Formula  Space group  Theory  Remark  ΔHf [eV/atom]  observed
Al3AuTi4  #123  SevenNet-l3i5 (machine-learned potential)  -  -0.4  -
Pb2BaK2Te4  #12  PBEsol  -  -0.8  -
Au5HfY4  #123  LAK  doubtful: it includes the strain energy of another functional's geometry  -0.7  -
Sn3Hf2S10  #12  r2SCAN+D3(BJ)  -  -1.1  -
In8Ag  #139  r2SCAN  -  0.0  -
SnAg2La5  #140  r2SCAN  -  -0.4  -
CrHf5N6  #12  PBEsol  not the ground state; doubtful  -1.6  -
SnPbTe2  #38  PET-OMAD-S (machine-learned potential)  doubtful: it includes the strain energy of another functional's geometry  -0.3  -
NiCu4Ag2In2  C2/m  PBEsol  -  0.0  -
CdPtLa2Mg4  #38  AM05  -  -0.4  -
ZnIr2Mn  #225  PBEsol  not the ground state  -0.2  -
C20H14MnS10  #2  r2SCAN  doubtful: it includes the strain energy of another functional's geometry  0.0  -
Al4B3N6P  #160  PET-OMat-S (machine-learned potential)  -  -0.9  -
GeSiC  #164  rSCAN  doubtful: it includes the strain energy of another functional's geometry  0.2  -
rocksaline MoMgN2  -  HSE06  doubtful: it includes the strain energy of another functional's geometry  -1.0  -
Hg2PbSe2Te  #156  SCAN+rVV10  -  -0.2  -
AlCsTe2  #40  TPSS  doubtful: it includes the strain energy of another functional's geometry  -0.9  -
HgCl2  Pnma  rev-vdW-DF2  -  -0.7  formation enthalpy -224 kJ/mol, or -0.774 eV/atom (298 K)
Sc4Pb3O9  #146  PBEsol  -  -2.6  -
Co3Hf2Ge  #194  BEEF-vdW  doubtful: it includes the strain energy of another functional's geometry  -0.5  -
CdGeBi2  #122  PBEsol  -  0.2  -
ordered FeAsTe0.5Se0.5  #2  PET-OMat-S (machine-learned potential)  -  -0.3  -
Sr2Zn3Ga4Pb  P-4m2  PBEsol  -  -0.3  -
ZrAl2PbO6  #123  PBEsol  -  -2.6  -
GaNiW4S8  #216  r2SCAN  -  -0.7  -
TaCs2Br6  #225  LAK  doubtful: it includes the strain energy of another functional's geometry  -1.7  -
ordered In0.625Ga0.375As  #6  SevenNet-l3i5 (machine-learned potential)  -  -0.3  -
Cs2GaH4F  P4/mmm  HSE06  -  -0.7  -
WCaO3  #74  r2SCAN  -  -2.5  -
HfPd2Cu  I4/mmm  RPA@r2SCAN  -  -0.7  -
MgAs2  #64  LAK  doubtful: it includes the strain energy of another functional's geometry  -0.3  -
RhPt3Nb4  #47  r2SCAN+rVV10  -  -0.7  -